- CuPdLa$_2$Ge$_2$ (No. 187), (11$\bar{2}$0) facet, 6.4 Å film: HSE density of states N(E) averaged over approximately E$_F$ ± 0.2 eV 0.574 states/eV per atom
- GaIn$_4$As$_3$Sb$_2$ (No. 160): GGA-PBEsol volume per atom 29.6 Å3/atom
- Pd3In (Pmmn), Zn substituting for In, 1 in 8: r²SCAN energy of substitution 0.69 eV
- AuPtCa$_2$ (No. 38), (0 1 0) facet, 5.8 Å film: GGA-PBEsol density of states N(E) averaged over approximately E$_F$ ± 0.2 eV 0.470 states/eV per atom
- GaRhLa (No. 189): PET-MAD-S 1.6 (machine-learned potential) VRH shear modulus G 22.52 GPa, VRH-averaged elastic modulus E 60.38 GPa, elastic tensor component C$_{11}$ 76.33 GPa, elastic tensor component C$_{12}$ 41.00 GPa, elastic tensor component C$_{13}$ 70.18 GPa, elastic tensor component C$_{33}$ 122.8 GPa
- AuLaS$_2$ (No. 12), Pr$_{La}$, 1 in 9: GGA-PBEsol (remark: doubtful: a missing or small moment may come from starting with too little spin, or none) energy of substitution 1.33 eV
- BaCaTa2O6 (P4/mmm), V_Ca^{0}, 40-atom cell, from the pure elements: rev-vdW-DF2 (remark: doubtful: it includes the strain energy of another functional's geometry) defect formation energy 1.02 eV
- SnPb$_5$S$_5$Se (No. 156), Te$_{Se}$, 1 in 4: r2SCAN+rVV10 energy of substitution 0.52 eV
- AlNiRh$_2$ (No. 123), Ni$_{Al}^{0}$, 32-atom cell, from the pure elements: PET-OMat-S (machine-learned potential) defect formation energy 2.84 eV
- SrCd6Ag4 (P-6m2): PET-OMat-S (machine-learned potential) bulk modulus B 52 GPa
- Zr$_{12}$Hf$_4$AsP$_{15}$ (No. 139): r²SCAN density of states N(E) averaged over approximately E$_F$ ± 0.4 eV 0.435 states/eV per atom
- CoSb$_2$O$_3$Br$_2$ (No. 2), atomically thin sheet, 1 layer: HSE (remark: not the ground state) magnetic moment 0.38 Bohr magnetons per atom
- RbZnP (P-6m2), (11-20) surface, 10.1 Å film: LDA (remark: doubtful: it includes the strain energy of another functional's geometry) γ$_{surf}$ 0.54 J m-2
- CuSr$_2$P$_2$O$_8$ (No. 12), Vac$_{O}^{0}$ (site 1 of 3), 26-atom cell: GGA-PBEsol (remark: not the ground state) calculated largest spacing between adjacent energy levels near the Fermi level 2.691 eV, calculated highest occupied to lowest unoccupied eigenvalue gap 0.344 eV
- AlSCl (No. 11), Cl$_{i}^{0}$, 48-atom cell: rVV10 (remark: doubtful: the cell isn't fully relaxed) calculated largest spacing between adjacent energy levels near the Fermi level 3.581 eV, calculated highest occupied to lowest unoccupied eigenvalue gap 0.000 eV
- MgWO$_4$ (magnesium wolframate) (No. 15): r2SCAN+rVV10 (remark: doubtful: it includes the strain energy of another functional's geometry) formation energy -2.61 eV per atom [lab value: MgWO4 (P2/c): formation enthalpy -345.2 kcal/mol (298 K)]